First-principles data

According to r2SCAN with HSE06 band edges, a nitrogen-for-oxygen substitution (N<sub>O</sub>) in double perovskite barium indium tantalate (in the growth that favours it most) (remark: further charges may be stable) has a formation energy (charge +3, Fermi level at VBM) of -1.13 eV and a formation energy (charge +2, Fermi level at VBM) of -0.33 eV.

According to r2SCAN with HSE06 band edges, a tungsten-for-arsenic substitution (W<sub>As</sub>) in monoclinic Cd<sub>3</sub>(AsO<sub>4</sub>)<sub>2</sub> (cadmium arsenate) in P2<sub>1</sub>/c, #14 (site 4e at 0.39 0.09 0.19, in the growth that favours it most) has a formation energy (charge +1, Fermi level at VBM) of -2.23 eV, a formation energy (charge 0, Fermi level at VBM) of 1.23 eV and a formation energy (charge -1, Fermi level at VBM) of 4.82 eV.

At the r2SCAN with HSE06 band edges level, interstitial Al in GaAlP2 in P-4m2 (in the growth that favours it most) (remark: further charges may be stable) shows a formation energy (charge +2, Fermi level at VBM) of 1.21 eV and a formation energy (charge +1, Fermi level at VBM) of 1.81 eV.

According to r2SCAN with HSE06 band edges, a niobium-for-tungsten substitution (Nb<sub>W</sub>) in monoclinic Sr<sub>3</sub>WO<sub>6</sub> (tristrontium tungstate) in P2<sub>1</sub>/c, #14 (in the growth that favours it most) (remark: further charges may be stable) has a formation energy (charge -1, Fermi level at VBM) of 2.37 eV.

At the r2SCAN with HSE06 band edges level, a copper antisite on the yttrium site (Cu<sub>Y</sub>) in triclinic CuY<sub>3</sub>O<sub>6</sub> in P-1, #2 (site 2i at 0.39 0.47 0.73, in equilibrium with the phases into which the crystal would decompose) (remark: further charges may be stable) shows a formation energy (charge 0, Fermi level at VBM) of 0.70 eV.

According to r2SCAN with HSE06 band edges, interstitial Sr in Sr2Ge3O8 in C2/m (in the growth that favours it most) (remark: further charges may be stable) has a formation energy (charge +2, Fermi level at VBM) of -1.30 eV.

At the r2SCAN with HSE06 band edges level, a fluorine-for-oxygen substitution (F<sub>O</sub>) in tetragonal Bi<sub>2</sub>TbO<sub>4</sub>Br in P4/mmm, #123 (in the growth that favours it most) shows a formation energy (charge 0, Fermi level at VBM) of 0.62 eV.

According to r2SCAN with HSE06 band edges, a bismuth antisite on the gallium site (Bi<sub>Ga</sub>) in triclinic GaBi<sub>25</sub>O<sub>39</sub> in P1, #1 (in the growth that favours it most) (remark: further charges may be stable) has a formation energy (charge +1, Fermi level at VBM) of -0.24 eV and a formation energy (charge 0, Fermi level at VBM) of 1.16 eV.

At the r2SCAN with HSE06 band edges level, a sulfur antisite on the oxygen site (S<sub>O</sub>) in monoclinic VK<sub>3</sub>O<sub>3</sub>S in P2<sub>1</sub>/m, #11 (site 2e at 0.69 0.25 0.52, in the growth that favours it most) (remark: further charges may be stable) shows a formation energy (charge +2, Fermi level at VBM) of -0.64 eV, a formation energy (charge +1, Fermi level at VBM) of -0.43 eV and a formation energy (charge 0, Fermi level at VBM) of 0.38 eV.

According to r2SCAN with HSE06 band edges, an iron-for-antimony substitution (Fe<sub>Sb</sub>) in orthorhombic Sb<sub>2</sub>O<sub>3</sub> (antimony(III) oxide) in Pccn, #56 (in the growth that favours it most) (remark: further charges may be stable) has a formation energy (charge +1, Fermi level at VBM) of 0.90 eV and a formation energy (charge 0, Fermi level at VBM) of 1.50 eV.

At the r2SCAN with HSE06 band edges level, C on O's site in BaTiO3 in C2221 (site 8c at 0.0 0.16 0.92, in the growth that favours it most) shows a formation energy (charge +4, Fermi level at VBM) of -6.55 eV and a formation energy (charge +3, Fermi level at VBM) of -3.82 eV.

At the r2SCAN with HSE06 band edges level, a carbon-for-oxygen substitution (C<sub>O</sub>) in titanium dioxide-II in Pbcn, #60 (in the growth that favours it most) (remark: further charges may be stable) shows a formation energy (charge +2, Fermi level at VBM) of -1.79 eV.

According to r2SCAN with HSE06 band edges, a nitrogen-for-sulfur substitution (N<sub>S</sub>) in tetragonal AcSF in P4/nmm, #129 (in the growth that favours it most) (remark: further charges may be stable) has a formation energy (charge +2, Fermi level at VBM) of -0.56 eV.

According to r2SCAN with HSE06 band edges, a niobium antisite on the lithium site (Nb<sub>Li</sub>) in triclinic NbLi<sub>4</sub>KO<sub>5</sub> in P-1, #2 (site 2i at 0.39 0.66 0.11, in the growth that favours it most) (remark: further charges may be stable) has a formation energy (charge +3, Fermi level at VBM) of -6.64 eV, a formation energy (charge +2, Fermi level at VBM) of -3.09 eV, a formation energy (charge +1, Fermi level at VBM) of 0.40 eV, a formation energy (charge 0, Fermi level at VBM) of 4.51 eV, a formation energy (charge -1, Fermi level at VBM) of 9.12 eV and a formation energy (charge -2, Fermi level at VBM) of 14.30 eV.

At the r2SCAN with HSE06 band edges level, O on N's site in Hf3O3N2 in Cm (site 2a at 0.16 0 0.51, in the growth that favours it most) (remark: further charges may be stable) shows a formation energy (charge +1, Fermi level at VBM) of -2.56 eV.

According to r2SCAN with HSE06 band edges, a vacancy on the hydrogen sublattice (V<sub>H</sub>) in monoclinic K<sub>4</sub>B<sub>10</sub>O<sub>19</sub>H<sub>4</sub> in C2/c, #15 (site 8f at 0.17 0.09 0.85, in the growth that favours it most) has a formation energy (charge +1, Fermi level at VBM) of 0.95 eV, a formation energy (charge 0, Fermi level at VBM) of 2.03 eV and a formation energy (charge -1, Fermi level at VBM) of 4.05 eV.

At the r2SCAN with HSE06 band edges level, Hf on Sc's site in B-type Sc2O3 in C2/m (site 4i at 0.14 0 0.49, in the growth that favours it most) (remark: further charges may be stable) shows a formation energy (charge +1, Fermi level at VBM) of -4.07 eV.

According to r2SCAN with HSE06 band edges, a cobalt-for-tungsten substitution (Co<sub>W</sub>) in rhombohedral WLa<sub>6</sub>O<sub>12</sub> in R-3, #148 (in the growth that favours it most) has a formation energy (charge -4, Fermi level at VBM) of 11.94 eV.

According to r2SCAN with HSE06 band edges, a silicon interstitial (Si<sub>i</sub>) in 8H-silicon carbide (in the growth that favours it most) has a formation energy (charge +4, Fermi level at VBM) of 2.27 eV, a formation energy (charge +2, Fermi level at VBM) of 4.83 eV and a formation energy (charge 0, Fermi level at VBM) of 9.68 eV.

According to r2SCAN with HSE06 band edges, Ni on Ag's site in BaSrAg2Te2F2 in P4mm (in the growth that favours it most) has a formation energy (charge +1, Fermi level at VBM) of 0.23 eV.

At the r2SCAN with HSE06 band edges level, a platinum-for-zinc substitution (Pt<sub>Zn</sub>) in rhombohedral ZnInGaO<sub>4</sub> (indium gallium zinc oxide) in R3m, #160 (in the growth that favours it most) shows a formation energy (charge +2, Fermi level at VBM) of -1.06 eV, a formation energy (charge +1, Fermi level at VBM) of 0.35 eV and a formation energy (charge 0, Fermi level at VBM) of 2.59 eV.

According to r2SCAN with HSE06 band edges, P on Si's site in Ca4SiN4 in P21/c (in the growth that favours it most) has a formation energy (charge 0, Fermi level at VBM) of 0.56 eV.

According to r2SCAN+rVV10 with HSE06 band edges, V on Ag's site in BaAgTeF in P4/nmm (in the growth that favours it most) has a formation energy (charge +2, Fermi level at VBM) of -0.18 eV and a formation energy (charge +1, Fermi level at VBM) of 0.14 eV.

At the r2SCAN with HSE06 band edges level, a calcium antisite on the barium site (Ca<sub>Ba</sub>) in monoclinic Ca<sub>2</sub>Ba<sub>3</sub>Si<sub>2</sub>N<sub>6</sub> in C2/c, #15 (site 4e at 0 0.1 0.25, in the growth that favours it most) shows a formation energy (charge +1, Fermi level at VBM) of 0.12 eV and a formation energy (charge 0, Fermi level at VBM) of 0.32 eV.

At the r2SCAN with HSE06 band edges level, an aluminum-for-hafnium substitution (Al<sub>Hf</sub>) in rhombohedral Hf<sub>7</sub>Ca<sub>2</sub>O<sub>16</sub> in R-3, #148 (site 18f at 0.0 0.37 0.89, in the growth that favours it most) shows a formation energy (charge 0, Fermi level at VBM) of 1.79 eV and a formation energy (charge -1, Fermi level at VBM) of 3.04 eV.

According to r2SCAN with HSE06 band edges, a fluorine-for-oxygen substitution (F<sub>O</sub>) in orthorhombic Hf<sub>2</sub>MgO<sub>5</sub> in Cmcm, #63 (site 8f at 0 0.05 0.11, in the growth that favours it most) has a formation energy (charge 0, Fermi level at VBM) of 1.46 eV.

At the r2SCAN+rVV10 with HSE06 band edges level, Mn on In's site in InAl2As3 in Cc (in the growth that favours it most) shows a formation energy (charge 0, Fermi level at VBM) of 1.28 eV.

At the r2SCAN+rVV10 with HSE06 band edges level, Nb on V's site in V2O5 in C2/m (in equilibrium with the phases into which the crystal would decompose) shows a formation energy (charge 0, Fermi level at VBM) of 0.72 eV.

According to r2SCAN with HSE06 band edges, W on Ta's site in Ta3N5 in Cmcm (site 8f at 0 0.13 0.56, in equilibrium with the phases into which the crystal would decompose) has a formation energy (charge +1, Fermi level at VBM) of -1.03 eV and a formation energy (charge 0, Fermi level at VBM) of 1.13 eV.

According to r2SCAN with HSE06 band edges, a potassium interstitial (K<sub>i</sub>) in parascandolaite (potassium magnesium fluoride) (in the growth that favours it most) (remark: further charges may be stable) has a formation energy (charge +1, Fermi level at VBM) of -2.89 eV.

According to r2SCAN with HSE06 band edges, a niobium-for-zirconium substitution (Nb<sub>Zr</sub>) in monoclinic ZrPdBi<sub>2</sub>O<sub>6</sub> in C2, #5 (in the growth that favours it most) (remark: further charges may be stable) has a formation energy (charge +1, Fermi level at VBM) of -1.31 eV.

At the r2SCAN with HSE06 band edges level, Pt on Li's site in Li2Pt(IO3)6 in P3 (site 1b at 1/3 2/3 0.45, in equilibrium with the phases into which the crystal would decompose) (remark: further charges may be stable) shows a formation energy (charge +1, Fermi level at VBM) of 0.68 eV.